Hf1 Mo1 S6 Sn1, atomically thin sheet; revPBE; ionization potential: 5.63 eV
Al2NP [R3m], (11-20) surface, 5.2 Å film; GGA-PBE; ionization potential: 5.20 eV
tetragonal SiS2 [I-42d], (110) surface, 17.1 Å film; r²SCAN; ionization potential: 7.03 eV
Al2 In1 Sb3 [#156], (11-20)-oriented surface, 9.0 Å thin film; HSE06@PBE; ionization potential: 5.08 eV
α-cristobalite-like carbon dioxide [#92], (001)-oriented surface, 12.7 Å thin film; B3LYP; ionization potential: 10.70 eV
Ge2 N2 O1 [#36], (010)-oriented surface, 8.8 Å thin film; GGA-PBE; ionization potential: 6.58 eV
4H-carborundum, (10-10)-oriented surface, H-capped slab of thickness 10.7 Å; GGA-PBEsol; ionization potential: 4.96 eV
monoclinic cobalt diarsenide, (010)-oriented surface, 5.8 Å thin film; GGA-PBE; ionization potential: 4.82 eV